DFT results

When a neutral Al vacancy in Ag2CuAl2 (R-3m) (35-atom cell) is calculated with GGA-PBEsol, the electronic DOS in a window of about ±0.4 eV centered on the Fermi energy is 0.324 states/eV per atom.

When neutral aluminum on the yttrium site in AlCuPdY3Mg3 (P3, No. 143) (27 atoms/cell) is calculated with r²SCAN, the electronic DOS in a window of about ±0.4 eV centered on the Fermi energy is 0.623 states/eV per atom.